Calculated properties

In$_{2}$Rh$_{4}$Mg$_{2}$B in I4/mmm, #139 | r²SCAN | states at the Fermi level per eV per atom of its element (Rh 4d) 0.30 | states at the Fermi level per eV per atom of its element (In 5s) 0.068 | states at the Fermi level per eV per atom of its element (In 5p) 0.19 | states at the Fermi level per eV per atom of its element (B 2p) 0.19